Computed values

According to DFT (r2SCAN), Cs2CePd3F12 [R-3m] has an occupation n_4d per Pd atom of 8.4, a Pd 4d-band center vs. VBM (occupied states) of -1.55 eV, an occupation n_2p per F atom of 5.5 and a F 2p-band center vs. VBM (occupied states) of -3.82 eV. According to DFT (r2SCAN), LaMg2AgAu4 [R-3m] has an occupation n_5d per La atom of 2.2, a normalized first moment of the occupied La 5d projected density of states about EF of -2.44 eV, an occupation n_4f per La atom of 0.2, a normalized first moment of the occupied La 4f projected density of states about EF of -2.21 eV, an occupation n_4d per Ag atom of 9.9 and a normalized first moment of the occupied Ag 4d projected density of states about EF of -4.87 eV. According to r2SCAN+U, Cs2BaU2O7 [I4/mmm] has an occupation n_5f per U atom of 2.6, a U 5f-band center vs. VBM (occupied states) of -1.52 eV, an occupation n_2p per O atom of 4.8 and an O 2p-band center vs. VBM (occupied states) of -2.76 eV. At the DFT (r2SCAN) level, Ca2Ni7P4 [Pmn2_1] shows an occupation n_3d per Ni atom of 8.9, a normalized first moment of the occupied Ni 3d projected density of states about EF of -2.31 eV, an occupation n_3p per P atom of 4.1 and a normalized first moment of the occupied P 3p projected density of states about EF of -4.88 eV. According to DFT (r2SCAN), Cu8In3Sn [P3m1] has an occupation n_5s per Sn atom of 1.5, a normalized first moment of the occupied Sn 5s projected density of states about EF of -7.24 eV, an occupation n_5p per Sn atom of 2.9 and a normalized first moment of the occupied Sn 5p projected density of states about EF of -4.22 eV. According to r2SCAN+rVV10, SrSnS3 [R-3] has an occupation n_5s per Sn atom of 1.2, a Sn 5s-band center vs. VBM (occupied states) of -7.48 eV, an occupation n_5p per Sn atom of 2.0, an occupation n_3p per S atom of 4.9 and a S 3p-band center vs. VBM (occupied states) of -1.50 eV. At the DFT (r2SCAN) level, FrLiSnF6 [P312] shows an occupation n_5s per Sn atom of 0.5, a Sn 5s-band center vs. VBM (occupied states) of -5.01 eV, an occupation n_5p per Sn atom of 0.7, a Sn 5p-band center vs. VBM (occupied states) of -2.65 eV, an occupation n_2p per F atom of 5.7 and a F 2p-band center vs. VBM (occupied states) of -1.18 eV. According to DFT (r2SCAN), VPd6Cd [P4/mmm] has an occupation n_3d per V atom of 3.7, a normalized first moment of the occupied V 3d projected density of states about EF of -2.16 eV, an occupation n_4d per Pd atom of 9.3, a normalized first moment of the occupied Pd 4d projected density of states about EF of -2.75 eV, an occupation n_4d per Cd atom of 10 and a normalized first moment of the occupied Cd 4d projected density of states about EF of -8.68 eV. According to DFT (r2SCAN), Mg2Ru5GaB2 [Pmc2_1] has an occupation n_4d per Ru atom of 7.4, a normalized first moment of the occupied Ru 4d projected density of states about EF of -2.47 eV, an occupation n_4s per Ga atom of 1.1, a normalized first moment of the occupied Ga 4s projected density of states about EF of -7.22 eV, an occupation n_4p per Ga atom of 2.3 and a normalized first moment of the occupied Ga 4p projected density of states about EF of -3.51 eV. At the DFT (r2SCAN) level, SrCu2O3 [Cmmm] shows an occupation n_3d per Cu atom of 9.2, a Cu 3d-band center vs. VBM (occupied states) of -2.67 eV, an occupation n_2p per O atom of 5.2 and an O 2p-band center vs. VBM (occupied states) of -3.33 eV. At the r2SCAN+rVV10 level, Ce3GaBr3 [Pm-3m] shows an occupation n_5d per Ce atom of 1.9, a normalized first moment of the occupied Ce 5d projected density of states about EF of -2.71 eV, an occupation n_4f per Ce atom of 1.2, a normalized first moment of the occupied Ce 4f projected density of states about EF of -0.71 eV, an occupation n_4s per Ga atom of 1.2 and a normalized first moment of the occupied Ga 4s projected density of states about EF of -5.77 eV. According to r2SCAN+rVV10, SrCaAuAs [F-43m] has an occupation n_5d per Au atom of 9.9, an Au 5d-band center vs. VBM (occupied states) of -4.40 eV, an occupation n_4s per As atom of 1.8, an As 4s-band center vs. VBM (occupied states) of -10.21 eV, an occupation n_4p per As atom of 4.7 and an As 4p-band center vs. VBM (occupied states) of -1.98 eV.